First-principles data

beta-gallium oxide (C2/m, no. 12), Fe replacing Ga complexed with Li replacing Ga, charge -2, spin 5/2, on the Ga site with 6 O at a mean 2.00 Å and the Ga site with 6 O at a mean 2.00 Å, about C1 symmetry, nucleus: Li with 6 O at 1.98 to 2.28 Å, part of the defect, 2.96 Å from the atom with the most spin by PBEsol on HSE06 geometries → isotropic hyperfine constant a(⁷Li) 0.54 MHz, ⁷Li dipolar hyperfine coupling T (A∥ = a<sub>iso</sub> + 2T) 1.06 MHz, nuclear quadrupole coupling constant of lithium-7 0.07 MHz, net unpaired spin inside the atomic Voronoi polyhedron 0.004 electrons